First-principles data

In-Ga-Zn oxide (amorphous, 2:1:3 metal atomic ratio), Zn atom (bonded to 4 O; 3.85 Å from the defect) at an O vacancy holding two H (charge 0; as two H on metals; the missing O was bonded to 4 In; nearest metals In at 2.2 Å, In at 2.3 Å, In at 2.4 Å, In at 2.8 Å and Zn at 3.0 Å) by LAK on r2SCAN geometries (remark: such values missed their lab check; a learned potential made the glass) → zinc-67 quadrupolar coupling C_Q -14.1 MHz
a-GaZnO (Ga:Zn = 1:1), Zn atom (neighbours O at 1.95, 1.97, 2.00 and 2.04 Å; nearest metal Ga at 3.04 Å; 2.01 Å from the defect) at an O vacancy (charge +2; the missing O was bonded to 2 Ga and 1 Zn; nearest metals Ga at 1.6 Å, Ga at 2.0 Å, Zn at 2.0 Å, Zn at 3.0 Å and Zn at 3.4 Å) by LAK on r2SCAN geometries (remark: such values missed their lab check; a learned potential made the glass; includes a lasting rearrangement of the glass) → zinc-67 quadrupolar coupling C_Q -17.1 MHz, EFG tensor asymmetry 0.26
amorphous-phase InGaZnO4, Zn atom (bonded to 4 O; to 3 O without the defect; 3.34 Å from the defect) at an O vacancy (charge +2; the missing O was bonded to 4 Zn; nearest metals Zn at 2.3 Å, Zn at 2.4 Å, Zn at 2.4 Å, Zn at 3.3 Å and Zn at 3.4 Å) by HSE06 on r2SCAN geometries (remark: such values missed their lab check; a learned potential made the glass) → zinc-67 quadrupolar coupling C_Q -34.0 MHz
a-InZnO (In:Zn = 1:3), Zn atom (bonded to 5 O; 2.63 Å from the defect) at interstitial H (charge -1; as a hydroxyl; nearest metals Zn at 2.5 Å, In at 2.5 Å, Zn at 2.6 Å, In at 2.7 Å and Zn at 2.7 Å) by DFT-r2SCAN (remark: such values missed their lab check; a learned potential made the glass; it may ionize in a larger cell; metals trap two of the electrons, and in HSE06 such forms are almost never as stable as charge +1) → zinc-67 quadrupolar coupling C_Q 24.5 MHz, EFG tensor asymmetry 0.35
In-Ga-Zn oxide (amorphous, 1:3:6 metal atomic ratio), Zn atom (bonded to 5 O; 2.70 Å from the defect) at an O vacancy with one H 2.9 Å away (charge -1; as H on metal; the missing O was bonded to 1 Ga and 2 Zn; the metals nearest to the vacant site are Ga at 1.5 Å, Zn at 1.7 Å, Zn at 1.8 Å, Zn at 2.7 Å and Ga at 3.3 Å) by HSE06 on r2SCAN geometries (remark: such values missed their lab check; a learned potential made the glass; metals trap two of the electrons, and in HSE06 such forms are almost never as stable as charge +1) → zinc-67 quadrupolar coupling C_Q 19.6 MHz
a-InZnO (In:Zn = 1:5), Zn atom (bonded to 4 O at 1.88 to 2.17 Å) (the higher in coupling of 2 such), undefected host, quenched structure no. 4 by LAK on r2SCAN geometries (remark: such values missed their lab check; a learned potential made the glass) → zinc-67 quadrupolar coupling C_Q 42.0 MHz
amorphous Ga-Zn oxide (Ga:Zn = 1:5), Zn atom (bonded to 4 O at 1.94 to 2.03 Å) (the lower in coupling of 2 such), defect-free, quenched sample 7 by r2SCAN with semicore states (remark: such values missed their lab check; a learned potential made the glass) → zinc-67 quadrupolar coupling C_Q 16.1 MHz
amorphous In-Zn oxide (In:Zn = 1:2), Zn atom (bonded to 5 O; to 4 O without the defect; 2.55 Å from the defect) at an O vacancy (charge 0; the missing O was bonded to 2 In and 2 Zn; nearest metals In at 1.8 Å, Zn at 1.8 Å, Zn at 2.5 Å, In at 2.7 Å and Zn at 3.1 Å) by LAK on r2SCAN geometries (remark: such values missed their lab check; a learned potential made the glass) → zinc-67 quadrupolar coupling C_Q -25.5 MHz
a-InZnO (In:Zn = 1:1), Zn atom (bonded to 4 O at 1.92 to 2.04 Å), undefected host, quenched structure no. 5 by LAK on r2SCAN geometries (remark: such values missed their lab check; a learned potential made the glass) → zinc-67 quadrupolar coupling C_Q 21.7 MHz
In-Ga-Zn oxide (amorphous, 1:1:4 metal atomic ratio), Zn atom (bonded to 4 O; 3.13 Å from the defect) at an O vacancy holding one H (charge +1; as H on metal; the missing O was bonded to 2 Ga and 2 Zn; nearest metals Ga at 1.8 Å, Ga at 1.9 Å, Zn at 2.5 Å, Zn at 2.7 Å and Zn at 3.3 Å) by LAK on r2SCAN geometries (remark: such values missed their lab check; a learned potential made the glass; includes a lasting rearrangement of the glass; the sign means little, as η is near 1) → zinc-67 quadrupolar coupling C_Q 22.4 MHz
a-GaZnO (Ga:Zn = 1:2), Zn atom (bonded to 5 O at 1.97 to 2.17 Å), undefected host, quenched structure no. 3 by LAK on r2SCAN geometries (remark: such values missed their lab check; a learned potential made the glass) → zinc-67 quadrupolar coupling C_Q 28.7 MHz
In-Ga-Zn oxide (amorphous, 2:1:2 metal atomic ratio), Zn atom (bonded to 4 O and 1 H; to 4 O without the defect; 1.83 Å from the defect) at interstitial H (charge -1; as H on metal; nearest metals Zn at 1.7 Å, Zn at 1.8 Å, In at 3.0 Å, Ga at 3.0 Å and In at 3.2 Å) by HSE06 on r2SCAN geometries (remark: such values missed their lab check; a learned potential made the glass; usually not the lowest form at this charge) → zinc-67 quadrupolar coupling C_Q -19.6 MHz